gas-phase dissociative electron attachment e⁻ + AlCl(NMe2) → AlCl⁻ + NMe2 by CCSD(T)//ωB97X-D3(BJ) (remark: not checked against measurements) → thermochemical threshold energy at 0 K 1.79 eV
adsorbate layer of CN on TaSi₂(101̄2) with Si termination, slab cell with a surface area of 1.53 nm² by r2SCAN+rVV10//rev-vdW-DF2 (remark: not checked against measurements; the surface itself rearranges; lies above a mixture of thinner and denser layers in rev-vdW-DF2) → mean formation energy per adsorbate (7.9 per nm², against CH4(g), NH3(g) and H2(g)) 2.70 eV
gas-phase dissociative ionization e⁻ + BuPO3H2 → CH3CHCH2CH2P(O)(OH)2 + H⁺ + 2 e⁻, parent molecule: butylphosphonic acid by CCSD(T)//ωB97X-D3(BJ) (remark: not checked against measurements) → thermochemical threshold energy at 0 K 17.80 eV
HfO₂ in the tetragonal P42/nmc structure with Er replacing 6.25% of the cations, charge-balanced by vacancies on 1.56% of the O sites, coherent with the (001) plane of the polar phase at -2% biaxial strain, in its own most stable orientation, one SQS supercell (Hf₃₀Er₂O₆₃) by DFT (LDA) (remark: not checked against measurements) → mean optical permittivity 5.18
rearranged OH-terminated amorphous Al₂O₃ after adsorption of 5.4 HCl/nm², 1.11 nm² slab cell by r2SCAN+rVV10 (remark: a rebuilt layer, which a real surface needn't reach; one patch of a glass that a learned potential made) → mean Bader charge before the modification (surface O bonded to 1 H of the added atoms) -1.62 e, mean Bader charge after the modification (surface O bonded to 1 H of the added atoms) -1.46 e, mean length of the intact back bonds to Al before the modification (surface O bonded to 1 H of the added atoms) 1.863 Å, mean length of the intact back bonds to Al after the modification (surface O bonded to 1 H of the added atoms) 1.842 Å
adlayer of atomic Ni on Ni-terminated δ-Ni2Si(100) (axes b < a < c), slab cell with a surface area of 1.05 nm² by rev-vdW-DF2 (remark: the program warned about an electronic state) → work function (3.8 per nm²) 4.77 eV, mean Bader charge per adsorbate (3.8 per nm²) -0.13 e
vacuum-separated HfO₂ (011) slab containing 8 cation planes and constructed from the non-centrosymmetric orthorhombic structure (space group Pca2_1), polar axis: c, surface substitution: O by NH, 3 per face, cell area: 37 Å² by r2SCAN+rVV10 (remark: not checked against measurements; sensitive to the arrangement of H; the k-mesh can miss a band edge) → ionisation energy (polarization's positive face) 3.88 eV, ionisation energy (polarization's negative face) 5.20 eV, electron affinity (polarization's positive face) 0.92 eV, electron affinity (polarization's negative face) 2.24 eV, calculated band gap (counting any surface states) 3.0 eV
low-density non-crystalline InGaZnO₄ (mass density 5.53 g/cm³), O vacancy (charge +1; the missing O was bonded to 1 Ga and 2 Zn; nearest metals Ga at 1.8 Å, Zn at 1.9 Å, Zn at 2.2 Å, Zn at 3.2 Å and Zn at 3.5 Å) by DFT-HSE06 (remark: not checked against measurements; a learned potential made the glass) → energy relative to the mean of the two neighbouring charge states (positive if this form is never stable) 0.77 eV
peroxide defect formed by hole self-trapping (charge state +2) in amorphous In-Ga-Zn-O (In:Ga:Zn = 1:2:1), at most a few Å from an O site at E_VBM, starting coordination 1 × Ga (r = 1.88 Å) + 3 × Zn (r = 1.95, 2.00, 2.08 Å) by HISS (remark: a learned potential made the glass; not checked against measurements, and a related check on crystals missed; one site in one model) → transition level below conduction band (+2/0) 2.01 eV, transition level above valence band (+2/0) 1.57 eV
O vacancy with added H near the interface of amorphous HfO2 on monolayer WSe2, 2.0 Å into the a-HfO₂ from interface 1 by TASK (remark: one site in one model; shallow levels aren't counted; the passivant doesn't stay bonded at the defect; a nearby site is lower; a lower state of another sort isn't counted; includes a wider rearrangement of the stack) → stable charge with the Fermi level at the VBM of monolayer WSe2 3 e, stable charge with the Fermi level at the CBM of monolayer WSe2 1 e
amorphous Si3N4 with 4.3 NH2 and 4.3 NH per nm², reaction RuO4 → RuO4* (in which the surface's Si-N bond parts) at a full inhibitor layer of HCOOH (bound by HCOOH + NH2* → CHO2* + NH3; 4.3 per nm²), 1.16 nm² cell, gas at 10 Pa by transition-state theory on HSE06-D3(BJ)//r2SCAN+rVV10 (remark: not checked against measurements; from a constrained structure, not a true saddle; its edge-sharing tetrahedra may be unusually reactive; one patch of a glass that a learned potential made; other bonds change too; the final products' energy is unknown; the slab has a lower form; with estimated vibrations) → log10 of the net rate per site in s⁻¹, ignoring competing reactions (150 °C) -21.7, log10 of the net rate per site in s⁻¹, ignoring competing reactions (250 °C) -17.4, log10 of the net rate per site in s⁻¹, ignoring competing reactions (350 °C) -14.4
Si(100)(2×1) with 0.5 ML OH and 0.5 ML H paired on each dimer, with OH confined to one side of the row, N atom (in C12H33HfN4; bonded to H, 2 C and Hf) of reacted Hf(NEtMe)4 (turned into C12H33HfN4 (with H from the slab, on O)), adsorbate coverage of 0.42 per nm² by PBEsol ΔSCF on r2SCAN+rVV10 geometries (remark: its lab check passed, but had no case like this; other products may be lower) → core-level N 1s binding energy (from the vacuum level of the adsorbate-free surface, calibrated to one measured line) 404.43 eV